| Compound | System | Theory | Remark | Result |
|---|---|---|---|---|
| AlMeCl2 adsorbed on bare Rh(111) | molecularly adsorbed at 1.01 per nm² | r2SCAN+rVV10 | this method missed its lab check; counts from the monomer, though the vapour can be largely dimers | adsorption energy, negative when adsorption is favourable -2.42 eV |
| ruthenium adatom on the (101̄0) face of hcp ruthenium | in a larger cell of 165 sites, ideal cut, lowest-energy termination | RPBE | not checked against measurements; may include the magnetism of the slab's underside; uses lower magnetic states in which it wasn't relaxed | energy of formation relative to the bulk 0.68 eV |